Calculated properties

[r2SCAN+SOC] Y6Rh5Cu (space group Cmmm), (010) facet, 21.5 Å film: average DOS within approximately ±0.2 eV of the Fermi level = 0.522 states/eV per atom
[HSE06 hybrid DFT] Hf2AgCu (space group P4mm), (110) facet, 9.4 Å film: average DOS within approximately ±0.2 eV of the Fermi level = 0.505 states/eV per atom
[DFT (PBEsol)] IrRh2CoAl4 (space group R-3m), (10-10) surface, 3.6 Å film: average DOS within approximately ±0.2 eV of the Fermi level = 0.700 states/eV per atom, spin polarisation near the Fermi level = -50.62 %, largest single-site spin moment (m_max) = 1.123 μB
[DFT (PBEsol)] Hf3Ti3GeSi2 (space group P-62m): average DOS within approximately ±0.2 eV of the Fermi level = 0.542 states/eV per atom, GH = 92.21 GPa, E_VRH = 229.9 GPa, elastic constant C11 = 276.5 GPa, elastic constant C12 = 81.53 GPa, elastic constant C13 = 110.4 GPa
[DFT-LDA] TiSi (space group Cmmm): average DOS within approximately ±0.2 eV of the Fermi level = 0.559 states/eV per atom, average electron speed at the Fermi level = 4.299 10⁵ m/s
[DFT (PBEsol)] ScSe (scandium monoselenide) (space group P-6m2): average DOS within approximately ±0.2 eV of the Fermi level = 1.361 states/eV per atom, average electron speed at the Fermi level = 2.311 10⁵ m/s
[r2SCAN meta-GGA] Y8Zn2In (space group C2/m), (110) surface, 9.6 Å film: average DOS within approximately ±0.2 eV of the Fermi level = 1.184 states/eV per atom
[r2SCAN meta-GGA] DyCd2 (space group P6/mmm): average DOS within approximately ±0.2 eV of the Fermi level = 2.001 states/eV per atom, average electron speed at the Fermi level = 1.761 10⁵ m/s, spin polarisation near the Fermi level = -73.29 %, largest single-site spin moment (m_max) = 4.625 μB